DFT results

formula; case; functional; remark; harmonic frequency [cm⁻¹]
α-cristobalite SiO2(101) with a single-silanol density of 4.9 nm⁻²; "band of the Hf-S stretch of SH bonded to Hf (mixed with the torsion of SH bonded to Hf; one mode per cell) at the reacting site after the step O-HfBr3* + H2S → O-HfBr2(SH)* + HBr (earlier: HfBr4 binds at O-H and loses Br as HBr), cell area 1.6 nm²"; GGA-PBEsol; "such values missed their lab check in r2SCAN+rVV10; the product may have lower forms; less sure, as it couples to atoms that were held"; 334